DFT results

According to DFT-LDA, CdSe (Fm-3m) (pressurized to 0.5 GPa) (remark: without LO-TO splitting) has a highest optical phonon frequency at Γ of 111 cm-1. In the lab, CdSe (wurtzite, P63mc) at ambient pressure shows a zone-centre TO phonon of 166 cm⁻¹ (A1 (E parallel to c)).
According to GGA-PBEsol, InGa₂S₂ (R3m) has a lowest zone-center optical phonon frequency (negative if imaginary) of 78.53 cm-1.